First-principles data

DFT (r2SCAN) gives NbP (niobium monophosphide) (I4_1md, no. 109) a formation enthalpy of -1.11 eV per atom.